r2SCAN run on orthorhombic Ca₃Pd₂Ge₇ [Cmmm, #65] finished: average atomic basin volume of calcium from Bader analysis = 13.8 Å³, average atomic basin volume of palladium from Bader analysis = 22.1 Å³, average atomic basin volume of germanium from Bader analysis = 22.6 Å³
r2SCAN run on Li2BaNb2O7 [C2/m] finished: average atomic basin volume of lithium from Bader analysis = 3.1 Å³, average atomic basin volume of barium from Bader analysis = 20.5 Å³, average atomic basin volume of niobium from Bader analysis = 9.0 Å³, average atomic basin volume of oxygen from Bader analysis = 14.2 Å³
r2SCAN run on La2Ag4Zn5 [Fmmm] finished: average atomic basin volume of lanthanum from Bader analysis = 23.8 Å³, average atomic basin volume of silver from Bader analysis = 21.6 Å³, average atomic basin volume of zinc from Bader analysis = 17.8 Å³
r2SCAN+U run on orthorhombic Fe₃P₆O₂₀ [C222₁, #20] finished: average atomic basin volume of iron from Bader analysis = 8.1 Å³, average atomic basin volume of phosphorus from Bader analysis = 2.8 Å³, average atomic basin volume of oxygen from Bader analysis = 16.7 Å³
r2SCAN+rVV10 run on triclinic C₁₀H₁₀BiBr₅N₂ [P1̄, #2] finished: average atomic basin volume of nitrogen from Bader analysis = 13.3 Å³, average atomic basin volume of hydrogen from Bader analysis = 4.8 Å³, average atomic basin volume of bismuth from Bader analysis = 22.1 Å³, average atomic basin volume of carbon from Bader analysis = 10.6 Å³, average atomic basin volume of bromine from Bader analysis = 39.8 Å³
r2SCAN run on tetragonal CaCu₄P₃ [P4/mmm, #123] finished: average atomic basin volume of calcium from Bader analysis = 12.5 Å³, average atomic basin volume of copper from Bader analysis = 12.4 Å³, average atomic basin volume of phosphorus from Bader analysis = 18.4 Å³
r2SCAN run on monoclinic YMg₃Pt₂ [C2/m, #12] finished: average atomic basin volume of yttrium from Bader analysis = 15.9 Å³, average atomic basin volume of magnesium from Bader analysis = 7.9 Å³, average atomic basin volume of platinum from Bader analysis = 41.9 Å³
r2SCAN+U run on monoclinic HgNp(PO₄)₂ [C2/m, #12] finished: average atomic basin volume of mercury from Bader analysis = 22.8 Å³, average atomic basin volume of neptunium from Bader analysis = 16.7 Å³, average atomic basin volume of phosphorus from Bader analysis = 2.9 Å³, average atomic basin volume of oxygen from Bader analysis = 16.6 Å³
r2SCAN run on tetragonal Mg₃CrPt₁₂ [P4/mmm, #123] finished: average atomic basin volume of magnesium from Bader analysis = 4.9 Å³, average atomic basin volume of chromium from Bader analysis = 9.3 Å³, average atomic basin volume of platinum from Bader analysis = 18.1 Å³
r2SCAN run on HfTiB3 [Cmcm] finished: average atomic basin volume of hafnium from Bader analysis = 11.2 Å³, average atomic basin volume of titanium from Bader analysis = 10.1 Å³, average atomic basin volume of boron from Bader analysis = 9.9 Å³
r2SCAN run on hexagonal La₃Rh₂PdSn₃ [P6̄2m, #189] finished: average atomic basin volume of lanthanum from Bader analysis = 21.8 Å³, average atomic basin volume of rhodium from Bader analysis = 24.5 Å³, average atomic basin volume of palladium from Bader analysis = 21.4 Å³, average atomic basin volume of tin from Bader analysis = 24.6 Å³
r2SCAN run on orthorhombic Mg₃Pd₂As₂ [Pbcm, #57] finished: average atomic basin volume of magnesium from Bader analysis = 6.2 Å³, average atomic basin volume of palladium from Bader analysis = 24.1 Å³, average atomic basin volume of arsenic from Bader analysis = 28.0 Å³
r2SCAN run on orthorhombic SrAuIn₄ [Pmma, #51] finished: average atomic basin volume of strontium from Bader analysis = 20.8 Å³, average atomic basin volume of gold from Bader analysis = 27.7 Å³, average atomic basin volume of indium from Bader analysis = 27.3 Å³
r2SCAN run on rhombohedral Pr₂Fe₁₇C₃ [R3̄m, #166] finished: average atomic basin volume of praseodymium from Bader analysis = 18.1 Å³, average atomic basin volume of iron from Bader analysis = 12.7 Å³, average atomic basin volume of carbon from Bader analysis = 10.5 Å³
r2SCAN run on Mn5Pd4Pt [Pmmm] finished: average atomic basin volume of manganese from Bader analysis = 11.2 Å³, average atomic basin volume of palladium from Bader analysis = 17.8 Å³, average atomic basin volume of platinum from Bader analysis = 19.6 Å³
r2SCAN+rVV10 run on C11H20N2O2 [Pc] finished: average atomic basin volume of carbon from Bader analysis = 7.7 Å³, average atomic basin volume of hydrogen from Bader analysis = 6.7 Å³, average atomic basin volume of oxygen from Bader analysis = 18.4 Å³, average atomic basin volume of nitrogen from Bader analysis = 14.3 Å³
r2SCAN run on cubic U₃Au₃Sn₄ [I4̄3d, #220] finished: average atomic basin volume of uranium from Bader analysis = 23.0 Å³, average atomic basin volume of gold from Bader analysis = 25.1 Å³, average atomic basin volume of tin from Bader analysis = 26.2 Å³
r2SCAN+U run on orthorhombic Mn₂InO₅ [Cmcm, #63] finished: average atomic basin volume of manganese from Bader analysis = 7.6 Å³, average atomic basin volume of indium from Bader analysis = 12.2 Å³, average atomic basin volume of oxygen from Bader analysis = 13.6 Å³
r2SCAN run on monoclinic Ho(CH₃ON)₂(HCO₂)₃ [C2, #5] finished: average atomic basin volume of nitrogen from Bader analysis = 16.8 Å³, average atomic basin volume of hydrogen from Bader analysis = 4.6 Å³, average atomic basin volume of holmium from Bader analysis = 12.7 Å³, average atomic basin volume of carbon from Bader analysis = 6.3 Å³, average atomic basin volume of oxygen from Bader analysis = 15.5 Å³
r2SCAN run on tetragonal NbIr₅Al₄ [P4/mmm, #123] finished: average atomic basin volume of niobium from Bader analysis = 13.0 Å³, average atomic basin volume of iridium from Bader analysis = 21.9 Å³, average atomic basin volume of aluminum from Bader analysis = 4.1 Å³
r2SCAN run on hexagonal Zr₁₀Zn₃Bi₃ [P6̄2m, #189] finished: average atomic basin volume of zirconium from Bader analysis = 19.0 Å³, average atomic basin volume of zinc from Bader analysis = 23.2 Å³, average atomic basin volume of bismuth from Bader analysis = 30.8 Å³
r2SCAN run on orthorhombic CsPaB₂O₆ [Pmn2₁, #31] finished: average atomic basin volume of cesium from Bader analysis = 39.0 Å³, average atomic basin volume of protactinium from Bader analysis = 16.0 Å³, average atomic basin volume of boron from Bader analysis = 1.8 Å³, average atomic basin volume of oxygen from Bader analysis = 18.7 Å³
r2SCAN+U+rVV10 run on monoclinic MnSn₂F₆ [C2/c, #15] finished: average atomic basin volume of manganese from Bader analysis = 11.1 Å³, average atomic basin volume of tin from Bader analysis = 23.0 Å³, average atomic basin volume of fluorine from Bader analysis = 15.2 Å³
r2SCAN run on monoclinic MgCdGe₂O₆ [C2/c, #15] finished: average atomic basin volume of magnesium from Bader analysis = 4.9 Å³, average atomic basin volume of cadmium from Bader analysis = 13.6 Å³, average atomic basin volume of germanium from Bader analysis = 8.0 Å³, average atomic basin volume of oxygen from Bader analysis = 14.3 Å³
r2SCAN+rVV10 run on monoclinic CsRb₃Ag₂Bi₂ [Pm, #6] finished: average atomic basin volume of cesium from Bader analysis = 41.3 Å³, average atomic basin volume of rubidium from Bader analysis = 32.3 Å³, average atomic basin volume of silver from Bader analysis = 35.3 Å³, average atomic basin volume of bismuth from Bader analysis = 53.7 Å³
r2SCAN+rVV10 run on Na2UGeSe4 [P2/m] finished: average atomic basin volume of sodium from Bader analysis = 9.6 Å³, average atomic basin volume of uranium from Bader analysis = 20.8 Å³, average atomic basin volume of germanium from Bader analysis = 18.4 Å³, average atomic basin volume of selenium from Bader analysis = 35.3 Å³
r2SCAN+rVV10 run on monoclinic K₃NpSn₂Se₆ [C2/m, #12] finished: average atomic basin volume of potassium from Bader analysis = 21.6 Å³, average atomic basin volume of neptunium from Bader analysis = 20.6 Å³, average atomic basin volume of tin from Bader analysis = 22.5 Å³, average atomic basin volume of selenium from Bader analysis = 36.8 Å³
r2SCAN run on trigonal YScAu₂Si₂ [P3m1, #156] finished: average atomic basin volume of yttrium from Bader analysis = 15.2 Å³, average atomic basin volume of scandium from Bader analysis = 10.9 Å³, average atomic basin volume of gold from Bader analysis = 25.6 Å³, average atomic basin volume of silicon from Bader analysis = 18.5 Å³
r2SCAN run on monoclinic Y₆Ge₂PS₃ [C2/m, #12] finished: average atomic basin volume of yttrium from Bader analysis = 15.6 Å³, average atomic basin volume of germanium from Bader analysis = 33.0 Å³, average atomic basin volume of phosphorus from Bader analysis = 30.8 Å³, average atomic basin volume of sulfur from Bader analysis = 29.1 Å³
r2SCAN+rVV10 run on monoclinic ordered Hg₀.₅Cd₀.₅Te [Cm, #8] finished: average atomic basin volume of mercury from Bader analysis = 29.9 Å³, average atomic basin volume of cadmium from Bader analysis = 24.7 Å³, average atomic basin volume of tellurium from Bader analysis = 42.0 Å³
r2SCAN run on tetragonal Ag₃IrO₄ [P4₁22, #91] finished: average atomic basin volume of silver from Bader analysis = 17.8 Å³, average atomic basin volume of iridium from Bader analysis = 11.4 Å³, average atomic basin volume of oxygen from Bader analysis = 10.8 Å³
r2SCAN+rVV10 run on trigonal cesium hexachloroprotactinate(IV) (Cs₂PaCl₆) [P3̄m1, #164] finished: average atomic basin volume of cesium from Bader analysis = 37.2 Å³, average atomic basin volume of protactinium from Bader analysis = 19.4 Å³, average atomic basin volume of chlorine from Bader analysis = 32.5 Å³